Calculated properties

A neutral Ga antisite on the Sb site (GaSb) (site 4 of 6) in InGaAl4Sb6 (space group Pm) (48-atom supercell, elemental reference states) was studied in LDA (remark: doubtful: it includes the strain energy of another functional's geometry), where its formation energy equals 1.83 eV. Within r2SCAN+D4, a neutral vacancy on the Al sublattice (VAl) (site 4 of 4) in InGaAl4P6 (space group P3m1) (48-atom supercell, elemental reference states) is found to have a formation energy of 5.16 eV. A neutral P antisite on the Sb site (PSb) (site 2 of 5) in In5AlPSb5 (space group P1) (36-atom supercell, elemental reference states) was studied in SevenNet-l3i5 (machine-learned potential), where its formation energy equals -0.18 eV. Within r2SCAN, a neutral vacancy on the Al sublattice (VAl) (site 4 of 4) in TiAl7 (space group C2/m) (Al-rich case, periodic cell with 32 atoms) is found to have a formation energy of 1.68 eV. Within LDA, a neutral vacancy on the Mo sublattice (VMo) (site 2 of 3) in TiMo3Se4Te4 (space group P3m1) (36-atom supercell, elemental reference states) (remark: doubtful: it includes the strain energy of another functional's geometry) is found to have a formation energy of 3.83 eV. A neutral Bi vacancy in PbBi2S4 (space group R-3m) (28-atom cell, from the pure elements) was studied in optB86b-vdW (remark: doubtful: it includes the strain energy of another functional's geometry), where its formation energy equals 4.03 eV. Within MACE-MPA-0 (machine-learned potential), a neutral vacancy on the Rh sublattice (VRh) in hexagonal RhB (B-rich case, periodic cell with 32 atoms) is found to have a formation energy of 1.57 eV. A neutral Rh antisite on the Mg site (RhMg) in ordered Mg0.25Zn0.75Rh (space group R-3m) (32-atom supercell, elemental reference states) was studied in HSE06 (remark: doubtful: it includes the strain energy of another functional's geometry), where its formation energy equals 1.72 eV. Within SevenNet-l3i5 (machine-learned potential), a neutral Al-on-P antisite (site 3 of 7) in Ga6Al2NP7 (space group Pm) (32-atom cell, from the pure elements) is found to have a formation energy of 2.24 eV. The neutral Cu interstitial (Cu_i) in TaW3S7Se (space group Pm) (24-atom supercell, elemental reference states) was studied in PET-MAD-S 1.6 (machine-learned potential) (remark: doubtful: it includes the strain energy of another functional's geometry), where its formation energy equals 0.21 eV. Within PBEsol, a neutral vacancy on the Si sublattice (VSi) (site 3 of 4) in TiNi3Si4 (space group Pm) (32-atom supercell, elemental reference states) is found to have a formation energy of 2.23 eV. A neutral vacancy on the Zn sublattice (VZn) (site 2 of 3) in PbCdZn6Se8 (space group P-42m) (32-atom supercell, elemental reference states) was studied in BEEF-vdW (remark: doubtful: it includes the strain energy of another functional's geometry), where its formation energy equals 1.32 eV.